* tetragonal Li$_8$N$_2$Se (I4$_1$md), 1s core orbital of nitrogen, reference: TiN, in space group 225: r2SCAN BE relative to the VBM 394.45 eV, core-level binding energy shift -2.72 eV, initial-state component of the XPS chemical shift -3.58 eV, final-state screening contribution to the chemical shift 0.86 eV
* monoclinic Ag$_4$P$_2$S$_7$ (C2/c), holes in the valence band: r2SCAN + SOC Seebeck coefficient S at T = 300 K and doping concentration 1e+18 cm⁻³ 609 μV/K, Seebeck coefficient S at T = 300 K and doping concentration 1e+19 cm⁻³ 411 μV/K, Seebeck coefficient S at T = 300 K and doping concentration 1e+20 cm⁻³ 218 μV/K, Seebeck coefficient S at T = 300 K and doping concentration 1e+21 cm⁻³ 54 μV/K
* triclinic ordered Hf$_{0.875}$Ti$_{0.125}$O$_2$ (P$\bar{1}$), for T = 600 K: r2SCAN 50% quantile of the κ$_L$-weighted phonon frequency distribution for a 100 nm grain size 69 1/cm, 90% quantile of the κ$_L$-weighted phonon frequency distribution for a 100 nm grain size 351 1/cm
* AlSiP3 (Pnma), holes: r2SCAN + SOC (remark: The undoped crystal's own electrons and holes change the coefficient by 10 μV/K or more up to 10¹⁸ per cm³ at 600 K and up to 10¹⁹ at 900 K, and the second set's often at heavier doping and lower temperature too. Those values hang on the gap, and on giving electrons and holes the same relaxation time. r2SCAN usually makes a gap too narrow. HSE06 gives these bands a gap of 0.87 eV) Seebeck coefficient S at T = 300 K and doping concentration 1e+18 cm⁻³ 509 μV/K, Seebeck coefficient S at T = 300 K and doping concentration 1e+19 cm⁻³ 314 μV/K, Seebeck coefficient S at T = 300 K and doping concentration 1e+20 cm⁻³ 136 μV/K, Seebeck coefficient S at T = 300 K and doping concentration 1e+21 cm⁻³ 18 μV/K
* LaInSe2 (Amm2), electrons: r2SCAN + SOC (remark: The undoped crystal's own electrons and holes change the coefficient by 10 μV/K or more up to 10¹⁸ per cm³ at 300 K, up to 10¹⁹ at 600 K and up to 10²⁰ at 900 K, and the second set's often at heavier doping and lower temperature too. Those values, of which some even have their sign reversed, hang on the gap, and on giving electrons and holes the same relaxation time. r2SCAN usually makes a gap too narrow. HSE06 gives these bands a gap of 0.32 eV) (S²σ/τ)_max at T = 300 K 9.4 ×10¹⁰ W/(m K² s), (S²σ/τ)_max at T = 600 K 19 ×10¹⁰ W/(m K² s), (S²σ/τ)_max at T = 900 K 34 ×10¹⁰ W/(m K² s)
* monoclinic Cu$_2$ZnGeTeS$_3$ (Cm): r2SCAN piezoelectric stress coefficient e$_{33}$ maximized over crystal orientation 0.08 C/m², maximum longitudinal piezoelectric coefficient d$_{33}$* 1.4 pC/N, max. shear d coefficient 2.5 pC/N, unsigned hydrostatic piezo coefficient d$_h$ 0.4 pC/N, largest longitudinal open-circuit electric field per unit uniaxial stress 12.8 mV m/N, highest electromechanical coupling constant K² (thickness mode) 0.1 %
* rhombohedral Ba$_2$AgO$_2$F (R$\bar{3}$m): r2SCAN root-mean-square displacement of fluorine along the c axis at 298 K 0.142 Å, 298 K rms displacement ⟨u_⊥c²⟩^(1/2) of fluorine atoms 0.176 Å
* α-cristobalite GeO2 (P41212): r2SCAN pressure shift rate of the highest-frequency vibrational mode -7.1 cm-1/GPa, −∂ln ν/∂ln V for the topmost phonon mode -0.15, minimum mode Grüneisen parameter for frequencies at or above 50 cm-1 -0.17, volumetric elastic modulus 20 GPa [experiment: GeO2 (rutile, P42/mnm): bulk modulus = 265 GPa]